Calculated properties

the thermal ALD cycle Co(CO)₃(NO) / purge / CH₃CH₂OH / purge for Co on Co(0001) (doses: 10 Pa for 2 s then 100 Pa for 10 s, with 5 s purges) was studied in a mean-field microkinetic model on r2SCAN+rVV10//rev-vdW-DF2 (worse than guessing on published processes) (remark: this model missed its lab check; the model has no sink for the precursor's carbon, so any that stays limits growth; unlimited, CVD-like growth from an endless supply of gas, with solid C favoured), where its net growth per cycle of cobalt at a deposition temperature of 300 °C equals 2100 atoms/nm² and its net growth per cycle of cobalt at a deposition temperature of 400 °C equals 52000 atoms/nm².
thermal ALD of CoSi2 on Co/Si-terminated CoSi2(110) from Co(iPr-dad)2, then SiH2Cl2 (doses: 10 Pa for 2 s then 100 Pa for 10 s, with 5 s purges, iPr-dad: 1,4-diisopropyl-1,4-diazabutadiene) was studied in a mean-field microkinetic model on optB88-vdW//rev-vdW-DF2 (worse than guessing on published processes) (remark: this model missed its lab check; the model has no sink for the precursor's carbon, so any that stays limits growth; some by-products' volatility is assumed; saturation is unsure, as dense layers rebuild the surface; no growth of CoSi2, with solid Si3N4 favoured; that may be false, as this functional puts deposition too far uphill), where its net growth per cycle of cobalt at a deposition temperature of 100 °C equals 0.00 atoms/nm², its net growth per cycle of silicon at a deposition temperature of 100 °C equals 0.00 atoms/nm², its net growth per cycle of cobalt at a deposition temperature of 300 °C equals 0.00 atoms/nm² and its net growth per cycle of silicon at a deposition temperature of 300 °C equals 0.00 atoms/nm².